Simulation summary

According to r2SCAN+rVV10 with HSE06 band edges, the Ba3SnO(100)/LiBr(100) contact (remark: this method failed a lab check: a barrier's change between two metals on one substrate) has an n-type SBH of 0.953 eV and a p-type SBH of 5.18 eV.